cadmium silicon phosphide (CdSiP2) in I-42d was studied in derived from HSE06+D3, and from the study of doping limits (r2SCAN, against HSE06's band edges), where its width of the Fermi-level window between the doping limits equals 2.08 eV.